DFT (r2SCAN) run on GaAs (F-43m), Mg on Ga's site at the As core of the perfect 60° dislocation, Burgers vector 1/2⟨110⟩, line along ⟨110⟩, glide plane (111), core structure: glide set, with a 5/7 ring and a single period, one defect per 16.0 Å of line (remark: this method missed its lab check in Si; includes the potential of a charged line, which depends on the cell) finished: E_b to the dislocation (q = -1, E_b > 0 attractive) = 0.72 eV
RPBE on PBEsol geometries run on Ir (iridium) (#225), Nb_Ir at the 1/2⟨110⟩ edge dislocation, Burgers vector 1/2⟨110⟩, line along ⟨112⟩, glide plane (111), one defect per 9.4 Å of line (remark: the same calculation in r2SCAN missed its lab check in other metals) finished: defect–dislocation interaction energy, with attraction counted as positive = 0.62 eV
r2SCAN on PBEsol geometries run on Mo (molybdenum) (#229), phosphorus replacing molybdenum at the pure screw (1/2)⟨111⟩ dislocation, Burgers vector 1/2⟨111⟩, line along ⟨111⟩, one defect per 8.1 Å of line (remark: this method missed its lab check in other metals) finished: defect–dislocation interaction energy, with attraction counted as positive = 0.98 eV
DFT (PBEsol) run on W (wolfram) (#229), W-site Sn impurity at the mixed dislocation (b = 1/2⟨111⟩, character angle 71°), Burgers vector 1/2⟨111⟩, line along ⟨111⟩, glide plane (110), one defect per 8.2 Å of line (remark: the same calculation in r2SCAN missed its lab check) finished: defect–dislocation interaction energy, with attraction counted as positive = 1.28 eV
r2SCAN on PBEsol geometries run on Ru (elemental ruthenium) (#194), W_Ru at an edge ⟨a⟩ dislocation with a prismatic glide plane, Burgers vector 1/3⟨11-20⟩, line along [0001], glide plane (1-100), one defect per 8.5 Å of line (remark: this method missed its lab check in other metals) finished: defect–dislocation interaction energy, with attraction counted as positive = 0.45 eV
HSE06 on r2SCAN geometries run on Si (Fd-3m), B on Si's site at the 30° Shockley partial, Burgers vector 1/6⟨112⟩, line along ⟨110⟩, glide plane (111), core structure: glide set, with its core atoms paired along the line, one defect per 15.4 Å of line (remark: the same calculation in r2SCAN missed its lab check) finished: segregation energy to the dislocation with E_F at VBM + 0.16 eV, sign chosen so that positive means attraction = 0.26 eV, segregation energy to the dislocation with E_F at VBM + 1.11 eV, sign chosen so that positive means attraction = 0.26 eV
r2SCAN on PBEsol geometries run on Rh (elemental rhodium) (#225), Mo_Rh at the 1/2⟨110⟩ edge dislocation, Burgers vector 1/2⟨110⟩, line along ⟨112⟩, glide plane (111), one defect per 9.3 Å of line (remark: this method missed its lab check in other metals) finished: defect–dislocation interaction energy, with attraction counted as positive = 0.27 eV
dielectric-dependent r2SCAN hybrid on r2SCAN geometries run on SiC (P63mc), B on Si's site at the Si core of the basal 90° Shockley partial, 4H polytype, Burgers vector 1/3⟨1-100⟩, line along ⟨11-20⟩, glide plane (0001), core structure: glide set, with the double-period reconstruction, one defect per 12.3 Å of line (remark: the same calculation in r2SCAN missed its lab check in Si) finished: E_b to the dislocation (E_b > 0 attractive), E_F at midgap, q_core = +1, q_bulk = -1 = 0.93 eV
dielectric-dependent r2SCAN hybrid on r2SCAN geometries run on GaN (gallium mononitride) (#186), Na replacing Ga at a screw-type threading dislocation with a c-type Burgers vector, Burgers vector [0001], line along [0001], lowest core structure found, one defect per 10.4 Å of line (remark: the same calculation in r2SCAN missed its lab check in Si) finished: E_b to the dislocation (E_b > 0 attractive), E_F at midgap, q_core = +1, q_bulk = -2 = 3.36 eV
HSE06 on r2SCAN geometries run on C (carbon) (#227), As substituting for C at the Lomer dislocation, Burgers vector 1/2⟨110⟩, line along ⟨110⟩, glide plane (001), core structure: 5/7 ring, one defect per 10.1 Å of line (remark: the same calculation in r2SCAN missed its lab check in Si; the crystal between the cell's cores is strongly sheared) finished: E_b to the dislocation (q = +1, E_b > 0 attractive) = 4.99 eV, E_b to the dislocation (q = 0, E_b > 0 attractive) = 7.25 eV
DFT (PBEsol) run on Cu (copper) (#225), substitutional Ge on the Cu site at the 1/2⟨110⟩ 60° dislocation, Burgers vector 1/2⟨110⟩, line along ⟨110⟩, glide plane (111), one defect per 7.6 Å of line (remark: the same calculation in r2SCAN missed its lab check) finished: defect–dislocation interaction energy, with attraction counted as positive = 0.16 eV
DFT (r2SCAN) run on Ge (germanium) (#227), Sb substituting for Ge at the 90° Shockley partial, Burgers vector 1/6⟨112⟩, line along ⟨110⟩, glide plane (111), core structure: glide set, with the double-period reconstruction, one defect per 16.1 Å of line (remark: this method missed its lab check in Si) finished: E_b to the dislocation (q = +1, E_b > 0 attractive) = 0.23 eV